Formula, System, Theory, Remark, C_Q(¹¹⁵In) [MHz]
amorphous In-Ga oxide (In:Ga = 2:1), "In atom (bonded to 6 O; 2.59 Å from the defect) at an O vacancy holding two H (charge +2; as one H on metal and a hydroxyl; the missing O was bonded to 4 In; nearest metals In at 2.1 Å, In at 2.2 Å, In at 2.5 Å, In at 2.6 Å and Ga at 3.6 Å)", LAK on r2SCAN geometries, "such values missed their lab check, which had only other elements; a learned potential made the glass", -242